Computed values

crystal	space group	method	remark	result
CsScBiH	P3m1	GGA-PBEsol	without LO-TO splitting	highest phonon wavenumber at q = 0 (without LO–TO splitting) 1334 cm^-1
Na2ScInBr6	R3	optPBE-vdW	-	lowest zone-centre optic mode frequency (negative when imaginary) 36.60 cm^-1
Pd3Al	I4/mcm	BEEF-vdW	-	volume 15.3 Å³/atom
Ba2BO3Cl	P-3m1	TM	-	volume 19.7 Å³/atom